First-principles data

Pt3Cd2O8 (C2/m, no. 12) was studied in Boltzmann equation in r2SCAN+U, where its κ_C/(κ_P + κ_C) at room temperature (r2SCAN+U phonon BTE) equals 1.21 %, its ratio of κ_ph along the most conductive direction to that along the least conductive (300 K, Boltzmann equation, r²SCAN+U) equals 2.23, its lattice thermal conductivity along the least conductive direction at room temperature (BTE, r2SCAN+U) equals 7.87 W/m·K, its r2SCAN+U average phonon linewidth-to-frequency ratio at room temperature equals 0.9 % and its κ_l,avg at room temperature from r²SCAN+U equals 14.19 W/m·K. Within Boltzmann equation in r2SCAN+U, V3MgO8 (P2_1/c, no. 14) is found to have a κ_C/(κ_P + κ_C) at room temperature (r2SCAN+U phonon BTE) of 32.98 % and a mean fractional linewidth ⟨Γ/ω⟩ at room temperature from the r2SCAN+U phonon Boltzmann equation of 3.53 %. Within Boltzmann equation in r2SCAN+U, SnMn2O4 (P4_322, no. 95) is found to have a κ_C/(κ_P + κ_C) at room temperature (r2SCAN+U phonon BTE) of 4.59 % and a r2SCAN+U average phonon linewidth-to-frequency ratio at room temperature of 1.8 %. calcite-type VBO3 was studied in Boltzmann equation in r2SCAN+U+rVV10, where its κ_C/(κ_P + κ_C) at room temperature (r2SCAN+U phonon BTE) equals 0.85 % and its mean fractional linewidth ⟨Γ/ω⟩ at room temperature from the r2SCAN+U phonon Boltzmann equation equals 0.56 %. Within Boltzmann equation in r2SCAN+U, mullite-type Mn2YO5 is found to have a κ_C/(κ_P + κ_C) at room temperature (r2SCAN+U phonon BTE) of 4.10 % and a mean fractional linewidth ⟨Γ/ω⟩ at room temperature from the r2SCAN+U phonon Boltzmann equation of 1.05 %. Within Boltzmann equation in r2SCAN+U, Ni2LiO4 (Imma, no. 74) is found to have a κ_C/(κ_P + κ_C) at room temperature (r2SCAN+U phonon BTE) of 1.40 % and a r2SCAN+U average phonon linewidth-to-frequency ratio at room temperature of 0.7 %. Within Boltzmann equation in r2SCAN+U, MnMgBi2O6 (R3, no. 146) is found to have a κ_C/(κ_P + κ_C) at room temperature (r2SCAN+U phonon BTE) of 12.34 % and a mean fractional linewidth ⟨Γ/ω⟩ at room temperature from the r2SCAN+U phonon Boltzmann equation of 3.72 %. Within Boltzmann equation in r2SCAN+U, NiMgO2 (P4/mmm, no. 123) is found to have a κ_C/(κ_P + κ_C) at room temperature (r2SCAN+U phonon BTE) of 0.56 % and a mean fractional linewidth ⟨Γ/ω⟩ at room temperature from the r2SCAN+U phonon Boltzmann equation of 1.00 %. Within Boltzmann equation in r2SCAN+U, V4Mn3Cs3O16 (P-1, no. 2) is found to have a κ_C/(κ_P + κ_C) at room temperature (r2SCAN+U phonon BTE) of 34.18 % and a mean fractional linewidth ⟨Γ/ω⟩ at room temperature from the r2SCAN+U phonon Boltzmann equation of 3.59 %. FeLiF3 (Cmc2_1, no. 36) was studied in Boltzmann equation in r2SCAN+U, where its κ_C/(κ_P + κ_C) at room temperature (r2SCAN+U phonon BTE) equals 9.15 % and its r2SCAN+U average phonon linewidth-to-frequency ratio at room temperature equals 3.0 %. Within Boltzmann equation in r2SCAN+U, Li4Zn(AsO4)2 (P21/c) is found to have a κ_C/(κ_P + κ_C) at room temperature (r2SCAN+U phonon BTE) of 7.00 % and a r2SCAN+U average phonon linewidth-to-frequency ratio at room temperature of 1.8 %. Within Boltzmann equation in r2SCAN+U, spinel Fe2MgO4 is found to have a κ_C/(κ_P + κ_C) at room temperature (r2SCAN+U phonon BTE) of 3.24 % and a mean fractional linewidth ⟨Γ/ω⟩ at room temperature from the r2SCAN+U phonon Boltzmann equation of 1.71 %. Within Boltzmann equation in r2SCAN+U, FeTi2O10P2 (P2_1/c, no. 14) is found to have a κ_C/(κ_P + κ_C) at room temperature (r2SCAN+U phonon BTE) of 18.00 % and a mean fractional linewidth ⟨Γ/ω⟩ at room temperature from the r2SCAN+U phonon Boltzmann equation of 2.20 %. CoAgF5 (C2/c, no. 15) was studied in Boltzmann equation in r2SCAN+U, where its κ_C/(κ_P + κ_C) at room temperature (r2SCAN+U phonon BTE) equals 28.02 % and its r2SCAN+U average phonon linewidth-to-frequency ratio at room temperature equals 6.0 %. Within Boltzmann equation in r2SCAN+U, SnMnCdO4 (Imma, no. 74) is found to have a κ_C/(κ_P + κ_C) at room temperature (r2SCAN+U phonon BTE) of 3.00 % and a mean fractional linewidth ⟨Γ/ω⟩ at room temperature from the r2SCAN+U phonon Boltzmann equation of 1.90 %. VZrO3 (R3c, no. 161) was studied in Boltzmann equation in r2SCAN+U, where its κ_C/(κ_P + κ_C) at room temperature (r2SCAN+U phonon BTE) equals 2.00 % and its mean fractional linewidth ⟨Γ/ω⟩ at room temperature from the r2SCAN+U phonon Boltzmann equation equals 1.20 %. ZnCuSrF7 (P2_1/c, no. 14) was studied in Boltzmann equation in r2SCAN+U, where its κ_C/(κ_P + κ_C) at room temperature (r2SCAN+U phonon BTE) equals 38.47 % and its mean fractional linewidth ⟨Γ/ω⟩ at room temperature from the r2SCAN+U phonon Boltzmann equation equals 4.16 %. V2CuO6 (P-1, no. 2) was studied in Boltzmann equation in r2SCAN+U, where its κ_C/(κ_P + κ_C) at room temperature (r2SCAN+U phonon BTE) equals 7.59 % and its r2SCAN+U average phonon linewidth-to-frequency ratio at room temperature equals 2.8 %. Cu4O(PO4)2 (Pnma) was studied in Boltzmann equation in r2SCAN+U, where its κ_C/(κ_P + κ_C) at room temperature (r2SCAN+U phonon BTE) equals 23.65 % and its mean fractional linewidth ⟨Γ/ω⟩ at room temperature from the r2SCAN+U phonon Boltzmann equation equals 4.20 %. Cu2ZnO4 (I41/amd) was studied in Boltzmann equation in r2SCAN+U, where its κ_C/(κ_P + κ_C) at room temperature (r2SCAN+U phonon BTE) equals 2.11 %, its ratio of κ_ph along the most conductive direction to that along the least conductive (300 K, Boltzmann equation, r²SCAN+U) equals 4.60, its lattice thermal conductivity along the least conductive direction at room temperature (BTE, r2SCAN+U) equals 7.15 W/m·K, its mean fractional linewidth ⟨Γ/ω⟩ at room temperature from the r2SCAN+U phonon Boltzmann equation equals 1.18 % and its κ_l,avg at room temperature from r²SCAN+U equals 24.3 W/m·K. Within Boltzmann equation in r2SCAN+U, crednerite (MnCuO2) is found to have a κ_C/(κ_P + κ_C) at room temperature (r2SCAN+U phonon BTE) of 0.56 % and a r2SCAN+U average phonon linewidth-to-frequency ratio at room temperature of 1.9 %. pyrophanite (TiMnO3) was studied in Boltzmann equation in r2SCAN+U, where its κ_C/(κ_P + κ_C) at room temperature (r2SCAN+U phonon BTE) equals 6.02 % and its mean fractional linewidth ⟨Γ/ω⟩ at room temperature from the r2SCAN+U phonon Boltzmann equation equals 2.49 %. Al3CrO6 (R3) was studied in Boltzmann equation in r2SCAN+U, where its κ_C/(κ_P + κ_C) at room temperature (r2SCAN+U phonon BTE) equals 1.22 % and its mean fractional linewidth ⟨Γ/ω⟩ at room temperature from the r2SCAN+U phonon Boltzmann equation equals 0.71 %. Within Boltzmann equation in r2SCAN+U, FeCuNa2O4 (P2/m, no. 10) is found to have a κ_C/(κ_P + κ_C) at room temperature (r2SCAN+U phonon BTE) of 2.62 % and a r2SCAN+U average phonon linewidth-to-frequency ratio at room temperature of 1.4 %. spinel MgIn2O4 (Fd-3m) was studied in Boltzmann equation in r2SCAN+U, where its κ_C/(κ_P + κ_C) at room temperature (r2SCAN+U phonon BTE) equals 2.16 %, its ratio of κ_ph along the most conductive direction to that along the least conductive (300 K, Boltzmann equation, r²SCAN+U) equals 1.00, its lattice thermal conductivity along the least conductive direction at room temperature (BTE, r2SCAN+U) equals 24.78 W/m·K, its mean fractional linewidth ⟨Γ/ω⟩ at room temperature from the r2SCAN+U phonon Boltzmann equation equals 1.24 % and its κ_l,avg at room temperature from r²SCAN+U equals 24.78 W/m·K. CuNaO (I4/mmm, no. 139) was studied in Boltzmann equation in r2SCAN+U, where its κ_C/(κ_P + κ_C) at room temperature (r2SCAN+U phonon BTE) equals 4.52 %, its lattice thermal conductivity anisotropy κ_max/κ_min at room temperature (r2SCAN+U) equals 1.02, its lattice thermal conductivity κ_l along the lowest-conductivity direction, calculated with r²SCAN+U at room temperature equals 5.31 W/m·K, its r2SCAN+U average phonon linewidth-to-frequency ratio at room temperature equals 1.7 % and its Tr(κ_ph)/3 at room temperature from the phonon Boltzmann equation at the r2SCAN+U level equals 5.34 W/m·K. Within Boltzmann equation in r2SCAN+U, CuCaO2 (P4/mmm, no. 123) is found to have a κ_C/(κ_P + κ_C) at room temperature (r2SCAN+U phonon BTE) of 4.09 % and a mean fractional linewidth ⟨Γ/ω⟩ at room temperature from the r2SCAN+U phonon Boltzmann equation of 3.11 %. MgTi2O2(PO4)2 (P21/c) was studied in Boltzmann equation in r2SCAN+U, where its κ_C/(κ_P + κ_C) at room temperature (r2SCAN+U phonon BTE) equals 10.75 %, its ratio of κ_ph along the most conductive direction to that along the least conductive (300 K, Boltzmann equation, r²SCAN+U) equals 1.20, its lattice thermal conductivity along the least conductive direction at room temperature (BTE, r2SCAN+U) equals 5.41 W/m·K, its mean fractional linewidth ⟨Γ/ω⟩ at room temperature from the r2SCAN+U phonon Boltzmann equation equals 1.69 %, its Tr(κ_ph)/3 at room temperature from the phonon Boltzmann equation at the r2SCAN+U level equals 5.77 W/m·K and its average lattice thermal conductivity at room temperature for a grain size of 20 nm (r2SCAN+U) equals 2.93 W/m·K. CuPbAsO4 (P-1, no. 2) was studied in Boltzmann equation in r2SCAN+U+rVV10, where its κ_C/(κ_P + κ_C) at room temperature (r2SCAN+U phonon BTE) equals 10.11 %, its lattice thermal conductivity along the least conductive direction at room temperature (BTE, r2SCAN+U) equals 1.33 W/m·K, its ratio of κ_ph along the most conductive direction to that along the least conductive (300 K, Boltzmann equation, r²SCAN+U) equals 1.95, its mean fractional linewidth ⟨Γ/ω⟩ at room temperature from the r2SCAN+U phonon Boltzmann equation equals 2.69 % and its Tr(κ_ph)/3 at room temperature from the phonon Boltzmann equation at the r2SCAN+U level equals 1.84 W/m·K. V2Al2O7 (C2/c, no. 15) was studied in Boltzmann equation in r2SCAN+U, where its κ_C/(κ_P + κ_C) at room temperature (r2SCAN+U phonon BTE) equals 18.60 % and its mean fractional linewidth ⟨Γ/ω⟩ at room temperature from the r2SCAN+U phonon Boltzmann equation equals 2.60 %. Within Boltzmann equation in r2SCAN+U, V2In2O7 (C2/m, no. 12) is found to have a κ_C/(κ_P + κ_C) at room temperature (r2SCAN+U phonon BTE) of 11.00 % and a mean fractional linewidth ⟨Γ/ω⟩ at room temperature from the r2SCAN+U phonon Boltzmann equation of 3.70 %. MoMn2CaBa4O12 (R3m, no. 160) was studied in Boltzmann equation in r2SCAN+U, where its κ_C/(κ_P + κ_C) at room temperature (r2SCAN+U phonon BTE) equals 34.72 % and its r2SCAN+U average phonon linewidth-to-frequency ratio at room temperature equals 4.1 %.